First-principles data

crystal & space group & system & functional & remark & κL (300 K, boundary MFP 20 nm) [W/mK] & κL (300 K, boundary MFP 100 nm) [W/mK] & κL (300 K, boundary MFP 1000 nm) [W/mK] \\
\hline
4H-SiC & P63mc, no. 186 & In at the C position, 4H phase, 1×10²⁰ cm⁻³ defects on C h sites, charge state -1, without free-carrier scattering, orientationally averaged & PBEsol (partly with r2SCAN force constants) + T-matrix and Boltzmann transport & the same calculation in r2SCAN missed its lab check on dopants that give free carriers; the defect's scattering is probably a little low; from a small supercell, whose images affect the defect strongly & 22.7 & 45.6 & 72.0 \\